Simulation summary

h-boron nitride [P63/mmc, hexagonal], V_B center, at the measured lattice, charge 0, spin 1/2, about C2v symmetry, nucleus: B with 3 N at 1.40 to 1.45 Å, 1.4 Å from the atom with the most spin, mean of 2 alike by PBEsol on HSE06 geometries (remark: may be spin-contaminated) => isotropic hyperfine parameter a for ¹¹B -5.29 MHz, dipolar hyperfine coupling T of ¹¹B (A∥ = a_iso + 2T) 5.95 MHz, nuclear quadrupole coupling constant of ¹¹B 3.21 MHz, Voronoi atomic spin population ρ 0.009 electrons